Sc2TaNbO8 (space group C2), neutral V_Sc (site 1 of 2), 24-atom supercell, elemental reference states | PBEsol | formation energy 14.05 eV
TaNb3W3Mo (space group R3m), neutral Nb vacancy (next to 3 Mo, 6 Nb, 1 Ta and 4 W), 32-atom cell, from the pure elements | r²SCAN | formation energy 3.93 eV